DFT results

| Crystal | Symmetry | System | Method | Remark | Result | experiment |
|---|---|---|---|---|---|---|
| triclinic Cu2WO4(010) slab | No. 2 | top layer half a plane of O, then half a plane of O and CuW, from the bulk band edges | r2SCAN meta-GGA | - | electron affinity (EA) 4.69 eV | - |
| borcarite Ca4Mg[B4O6(OH)6](CO3)2(110) slab | - | top layer O, then H, from the bulk band edges | r²SCAN+rVV10 | - | ionization potential 6.11 eV | - |
| Cu(OH)Cl | P21/c | - | r²SCAN+rVV10 | - | E_above_hull 0.0 meV per atom; E_coh per atom 3.58 eV per atom; crystallographic density D_x 3.84 g cm⁻³ | Cu(OH)Cl (hexagonal): density 3.78 g/cm³ |
| CrVO4-type InPO4 | Cmcm | O vacancy, site 8f at 0 0.25 0.06 | r²SCAN with HSE06 band edges | further charges may be stable | (2+/1+) double donor level above the valence band 1.50 eV; (2+/1+) double donor level below the conduction band 2.96 eV; (1+/0) donor level above the valence band 1.77 eV; (1+/0) donor level below the conduction band 2.69 eV | - |